Simulation summary

Task: estimate the r2SCAN+rVV10 result for NiSeO3 in Pnma (ε_biax = -4.5% in the (001) plane, all other strains zero) (remark: not the ground state).
Answer: magnetic moment 0.40 μB per atom

Q: What does GGA-PBEsol give for Ta2MnPd9 in I4/mmm (remark: not the ground state)?
A: The magnetic moment is 0.41 μB per atom.

Q: What does r²SCAN give for Rb3ErV2O8 in P-3m1 (remark: not the ground state)?
A: The magnetic moment is 0.21 μB per atom.

Task: estimate the OFR2 result for MoO2 in Pa-3.
Answer: magnetic moment 0.66 μB per atom

Task: estimate the r²SCAN result for FeMnNi3 in Cmcm.
Answer: magnetic moment 1.80 μB per atom

Q: What does HSE06 give for VIrCoGa in F-43m?
A: The magnetic moment is 0.50 μB per atom.

Q: What does r²SCAN give for Mn6BGe2 in P-62m (uniaxial strain ε = +0.5% along [11-20])?
A: The magnetic moment is 2.09 μB per atom.

Task: estimate the r²SCAN result for LiLa2RuO6 in P21/c (uniaxial strain ε = +2% along [100]).
Answer: magnetic moment 0.30 μB per atom

Task: estimate the GGA-PBEsol result for FeNi2Se4 in C2/m (spins 120° spiral).
Answer: magnetic moment 0.00 μB per atom

Task: estimate the HSE06 result for Ir2Co3PtAl2 in Pmmm (+1% biaxial strain in the (001) plane).
Answer: magnetic moment 0.87 μB per atom

Task: estimate the MS-B86bl result for MnZn2InN in P4/mmm.
Answer: magnetic moment 0.68 μB per atom

Task: estimate the HSEsol result for Sc2Ni9Ga in P4/mmm ((001) biaxial strain, ε = +1.2%).
Answer: magnetic moment 0.20 μB per atom